| formula | space group | method | lowest optical phonon at the zone centre (negative if imaginary) [cm⁻¹] |
|---|---|---|---|
| trigonal RbLiGeF$_{6}$ | P312, No. 149 | PBEsol+D3 | 62.62 |
| orthorhombic Rb$_{2}$FeSe$_{2}$ | Ibam, No. 72 | DFT (PBEsol) | 52.63 |
| TiTa2W8 | C2/m | EAM (force field) | 95.43 |
| NpO2F2 | R-3m | rVV10 | 83.59 |
| rhombohedral NiCuF$_{6}$ | R$\bar{3}$, No. 148 | MACE-MPA-0 (machine-learned potential) | 109.9 |
| Rh6NiCu | C2/m | DFT (PBEsol) | 113.9 |
| tetragonal Na$_{2}$NiH$_{4}$ | I4/mmm, No. 139 | DFT (PBEsol) | 164.9 |
| lanthanum manganese aluminum selenide La2MnAlSe6 | No. 225 | PET-OMat-S (machine-learned potential) | -103.2 |